Calculated properties

RPBE gives an individual niobium atom on otherwise adsorbate-free NiSi(010) (Pnma indexing, smallest lattice constant b) (remark: the same calculation in r2SCAN+rVV10 missed its lab check on barriers; probably depends on the cell's size; the thin slab distorts; the surface is metastable, as it has a lower form) a hopping diffusion barrier in the second easiest direction of 2.701 eV.
RPBE predicts that an adsorbed Ni monomer on compressively strained Cu(110) (3%, biaxial) (remark: not checked against measurements) has a hopping diffusion barrier in the second easiest direction of 1.421 eV and a barrier for exchange with a surface atom of 0.171 eV.
PBEsol gives an isolated H adatom on the bare GaN(10-10) surface (remark: the same calculation in r2SCAN+rVV10 missed its lab check on barriers; the saddle lies beneath the surface) a hopping diffusion barrier in the second easiest direction of 2.045 eV.